Computed values

Compound; Symmetry; Case; Functional; Remark; Result
CoPt2Pd; P-1; -; vdW-DF-cx; -; net magnetic moment μ 0.7 μB per atom
GaIn3N2As2; Cm; (010) biaxial strain, ε = +0.5%; GGA-PBEsol; -; volume per atom 20 Å³ per atom
Pt2ZrS5Se; P3m1; -; HSE06+D3(BJ); doubtful: the gap is so narrow that the bands may be crossed or inverted; calculated minimum direct energy gap 0.992 eV
Ga5InP3As3; P3m1; -; r²SCAN+SOC; -; average electron effective mass 0.09 m_0
Mg2BrI3; Pm; -1.5% uniaxial strain along [010]; rVV10; -; minimum optical phonon frequency ω_min at the Γ point (imaginary modes negative) 62.34 cm⁻¹
PtMo2Nb; P4/mmm; -; PET-MAD-S 1.6 (machine-learned potential); -; heat of formation -0.1 eV per atom
Ge2Si3C3; P3m1; +4.5% shear, axes [11-20] and [1-100]; HSE; -; minimum optical phonon frequency ω_min at the Γ point (imaginary modes negative) 59.11 cm⁻¹
Ag2CuSiTe4; I-42m; -; GGA-PBEsol; -; heat of formation 0.0 eV per atom
Cd3ZnSeS2Te; Cm; -; SOGGA; doubtful: it includes the strain energy of another functional's geometry; ΔH_mix relative to Zn4SeS2Te (Cm) and Cd4SeS2Te (Cm) 25.37 meV atom⁻¹
monoclinic BiBa2SbO6; -; -; vdW-DF2; -; ΔH_mix relative to BaBiO3 (P-1) and BaSbO3 (P-1) -101.1 meV atom⁻¹
Zn3BeS2TeSe; Amm2; -; PBEsol+U; -; orientationally averaged effective hole mass (harmonic average) 0.345 m_0
Ga3InP2As2; P3m1; -; RS-DDH; -; calculated E_gap 1.2 eV